interstitial H in a non-crystalline In-Ga-Zn mixed oxide (In:Ga:Zn = 1:2:1 by moles of metal), 171-atom sample no. 8 by DFT-r2SCAN (remark: a learned potential made the glass; the activation energy is too high, to judge by measurements) -> percolation barrier for migration, referenced to the deepest site, charge +1 1.44 eV
amorphous indium silicon oxide (In:Si = 5:1 in atomic ratio) with interstitial hydrogen, 155-atom sample no. 1 by HISS (remark: a learned potential made the glass; the activation energy is too high, to judge by measurements on In-Ga-Zn oxides) -> percolation barrier for migration, referenced to the deepest site, charge +1 1.34 eV
amorphous tin zinc oxide (Sn:Zn = 1:2 in atomic ratio) with interstitial hydrogen, 154-atom sample no. 3 by HSE06 (relaxed in HSE06) (remark: a learned potential made the glass; the activation energy is too high, to judge by measurements on In-Ga-Zn oxides) -> percolation barrier for migration, referenced to the deepest site, charge +1 1.28 eV
interstitial H in amorphous In-Hf oxide (In:Hf = 5:1), 155-atom sample no. 5 by DFT-HSE06 (remark: a learned potential made the glass; the activation energy is too high, to judge by measurements on In-Ga-Zn oxides) -> percolation barrier for migration, referenced to the deepest site, charge +1 1.19 eV
interstitial H in a non-crystalline In-W-Zn mixed oxide (In:W:Zn = 3:1:2 by moles of metal), 155-atom sample no. 4 by DFT-r2SCAN (remark: a learned potential made the glass; the activation energy is too high, to judge by measurements on In-Ga-Zn oxides) -> percolation barrier for migration, referenced to the deepest site, charge +1 1.57 eV
interstitial H in a non-crystalline In-Ga-Zn mixed oxide (In:Ga:Zn = 1:3:2 by moles of metal), 168-atom sample no. 3 by DD-PBE0 (remark: a learned potential made the glass; the activation energy is too high, to judge by measurements) -> percolation barrier for migration, referenced to the deepest site, charge +1 1.62 eV
amorphous indium germanium oxide (In:Ge = 5:1 in atomic ratio) with interstitial hydrogen, mean over samples by DD-PBE0 (remark: a learned potential made the glass; the activation energy is too high, to judge by measurements on In-Ga-Zn oxides) -> percolation barrier for migration, referenced to the deepest site, charge +1 1.20 eV
amorphous indium silicon oxide (In:Si = 14:1 in atomic ratio) with interstitial hydrogen, 152-atom sample no. 5 by HSE06 (relaxed in HSE06) (remark: a learned potential made the glass; the activation energy is too high, to judge by measurements on In-Ga-Zn oxides) -> percolation barrier for migration, referenced to the deepest site, charge +1 1.36 eV
amorphous Ga2O3 containing an H_i defect, 180-atom sample no. 3 by DD-PBE0 (remark: a learned potential made the glass; the activation energy is too high, to judge by measurements) -> percolation barrier for migration, referenced to the deepest site, charge +1 1.11 eV
interstitial H in amorphous In-W oxide (In:W = 14:1), mean over samples by DFT-r2SCAN (remark: a learned potential made the glass; the activation energy is too high, to judge by measurements on In-Ga-Zn oxides) -> percolation barrier for migration, referenced to the deepest site, charge +1 1.32 eV